| Compound | Space group | Case | Method | Remark | Result |
|---|---|---|---|---|---|
| ordered KBr0.5Cl0.5 | P4/mmm, No. 123 | - | HSE06 hybrid DFT | - | theoretical widest gap near the Fermi level 6.042 eV; theoretical gap between filled and empty levels 6.042 eV |
| VN | F-43m | (110) surface, 10.8 Å film | DFT (PBE) | - | density of states within about 0.2 eV of the Fermi level 0.837 states/eV per atom |
| manganese(II) titanate-II | - | Cr substitutional on Mn, 1 out of 8 | DFT (PBEsol) | - | theoretical widest gap near the Fermi level 0.582 eV; theoretical gap between filled and empty levels 0.000 eV |
| MoSi3C4 | P3m1, No. 156 | - | DFT (PBE) | without LO-TO splitting | highest zone-center phonon frequency 819 cm⁻¹ |
| Cu-Ga-Al compound CuGaAl | - | (110) thin film, ca. 8 Å thick | DFT (PBEsol) | - | work function 4.73 eV |
| Bi3SbTe6 | Pm, No. 6 | 2D sheet, 1-layer slab | r2SCAN+rVV10 | - | electron affinity 4.32 eV |
| ordered Sc0.5Ga0.5N | R-3m, No. 166 | - | PBE0 | - | theoretical widest gap near the Fermi level 3.419 eV; theoretical gap between filled and empty levels 3.419 eV |
| Mg2Zn | P-62m | (10-10) surface, 18.5 Å film | DFT (PBE) | - | surface energy 0.66 J/m² |